DFT-r2SCAN predicts that the (01-12) surface of NbCrAs2 (P-3m1) has a surface energy of 1.1 J/m2.
DFT-r2SCAN predicts that the (11-20) surface of Fe6Si2B (P-62m) has a surface energy of 2.4 J/m2.
r2SCAN+rVV10 gives the (001) surface of MnBi (manganese bismuth) (P4/nmm) a surface energy of 0.3 J/m2.
DFT-r2SCAN gives a Mn$_{4}$SiB(10$\bar{1}$2) slab (P3m1) a surface energy of 1.5 J/m2.
r2SCAN+rVV10 predicts that the (311) surface of LiCuTe (lithium copper telluride) (F$\bar{4}$3m) has a surface energy of 0.5 J/m2.
DFT-r2SCAN predicts that the (10$\bar{1}$1) surface of Ba$_{2}$Sr$_{3}$Si$_{7}$ (barium strontium silicide) (P$\bar{6}$2m) has a surface energy of 0.7 J/m2.
DFT-r2SCAN predicts that an Al$_{2}$Ge$_{2}$O$_{7}$(10$\bar{1}$) slab (P$\bar{1}$) has a surface energy of 1.3 J/m2.
DFT-r2SCAN predicts that the (10$\bar{1}$1) surface of Co$_{2}$AlGe (cobalt aluminum germanide) (P$\bar{6}$m2) has a surface energy of 1.4 J/m2.